Computed values

At the rVV10 level, triclinic Hf2TeSeS8 (P-1, triclinic) (remark: doubtful: the cell and its end members may not have kept one structure) shows a mixing enthalpy with respect to C2/m HfTeS4 and C2/m HfSeS4 of 4.020 meV per atom.